Simulation summary

Compound; Symmetry; Method; ΔE(VB1–VB2) [eV]
Li₂BeB₂O₅; C2/c, No. 15; r²SCAN; 0.11
Ca₃PN; Pnma, No. 62; r²SCAN; 0.00
CsAgCu2Cl4; I222; r2SCAN+rVV10; 0.59
C10H10O4; P-1; r2SCAN+rVV10; 0.00